Experimentally, bulk MgGeP2 (sphalerite, F-43m) has a band gap of 2.0 eV.
Task: estimate the SCAN result for the (110) surface of MgGeP2 (space group I-42d) (8.2 Å film).
Answer: computed bandgap energy 1.2 eV